* Sr2CaIn4O9 in R32: SevenNet-0+D3(BJ) (machine-learned potential) K<sub>0</sub> 123 GPa
* monoclinic Ni<sub>4</sub>PdPt<sub>4</sub>Fe<sub>3</sub> in Pm, neutral Ni-on-Fe antisite defect (Ni<sub>Fe</sub>) (next to 5 Ni and 7 Pt), 24-atom supercell, elemental reference states: hybrid DFT (HSE06) (remark: doubtful: it includes the strain energy of another functional's geometry) formation enthalpy 0.51 eV
* MnCo2Ge in Fm-3m, As substituting for Co, 12.5% As: PBEsol+SOC density of states within about 0.4 eV of the Fermi energy 0.560 states/eV per atom, total spin moment m<sub>s</sub> of the cell 20.03 μ_B, largest local spin magnetic moment μ<sub>spin</sub> 3.131 μ_B, magnitude of the largest atomic orbital magnetic moment 0.044 μ_B
* tetragonal TiHf<sub>4</sub>N<sub>5</sub>(100) surface in I4/m, 14.1 Å slab: hybrid DFT (HSE06) density of states within about 0.2 eV of the Fermi energy 0.318 states/eV per atom
* cubic GaCuPdIr(110) surface in F-43m, 8.4 Å slab: r2SCAN+SOC density of states within about 0.2 eV of the Fermi energy 0.551 states/eV per atom
* Ca3Mg2Ga4 in C2/m: MACE-MPA-0 (machine-learned potential) average volume per atom 24.6 Å3/atom
* hexagonal Al<sub>3</sub>NiSc<sub>3</sub>Si<sub>2</sub>(10-10) surface in P-62m, 11.3 Å slab: HISS (remark: doubtful: it includes the strain energy of another functional's geometry) surface energy 1.41 J m⁻²
* 2H-NbSe<sub>2</sub>, Fe at the Nb position (Fe<sub>Nb</sub>), 1 out of 8: hybrid DFT (HSE06) (remark: doubtful) spin polarization around the Fermi energy -30.99 %
* tetragonal ZnRh<sub>9</sub>Mg<sub>2</sub> in P4/mmm, Ru at the Rh position (Ru<sub>Rh</sub>) (site 1 of 4), 1 out of 36: hybrid DFT (HSE06) density of states within about 0.4 eV of the Fermi energy 0.680 states/eV per atom
* orthorhombic AuBa(100) surface in Pnma, 16.5 Å slab: hybrid DFT (HSE06) (remark: doubtful: it includes the strain energy of another functional's geometry) surface energy 0.52 J m⁻²
* tetragonal Al<sub>8</sub>IrTiHf in I4/mmm: PBEsol+DMFT long-time d-shell moment in the paramagnet (maximum over sites) 0.188 μ_B, largest instantaneous d-electron local moment 1.663 μ_B, quasiparticle mass enhancement factor m*/m<sub>b</sub> 1.070
* orthorhombic ZnCdS<sub>2</sub> in Pmn2<sub>1</sub>: MACE-MPA-0 (machine-learned potential) average volume per atom 23.0 Å3/atom
* tetragonal Ni<sub>2</sub>PtFe in I4/mmm, neutral vacant Fe site (Va<sub>Fe</sub>), 32-atom supercell, elemental reference states: hybrid DFT (HSE06) (remark: doubtful: it includes the strain energy of another functional's geometry) formation enthalpy 1.60 eV
* cubic InAgLaMg(110) surface in F-43m, 10.3 Å slab: hybrid DFT (HSE06) work function Φ 3.55 eV
* Ca4Pt3 in R-3m, (10-11) surface, 4.1 Å film: DFT (PBEsol) work function Φ 2.24 eV
* Ir2AuZn3 in C2/m, Ga substituting for Zn (8-fold site), 1 in 12: hybrid DFT (HSE06) density of states within about 0.4 eV of the Fermi energy 0.143 states/eV per atom